First-principles data

## Zn2IrSc in #225
PBEsol results
density: 10.36 g/cm³
states at Fermi level: 0.62 per eV per atom